Simulation summary

In$_5$AlN$_6$ [Pmm2, #25]
functional: MACE-MPA-0 (machine-learned potential)
lowest Γ-point phonon frequency excluding acoustic modes (imaginary reported as negative): 63.92 1/cm